DFT results

An In atom (bonded to 4 O and 1 H; to 4 O without the defect; 2.15 Å from the defect) at interstitial H (charge -1; as H on metal; nearest metals Zn at 1.6 Å, In at 2.1 Å, Zn at 2.8 Å, In at 3.0 Å and Ga at 3.3 Å) in amorphous InGaZnO<sub>4</sub> (a-InGaZnO<sub>4</sub>) was studied in LAK on r2SCAN geometries (remark: such values missed their lab check, which had only other elements; a learned potential made the glass; usually not the lowest form at this charge), where its quadrupole coupling C_Q of ¹¹⁵In equals -110 MHz.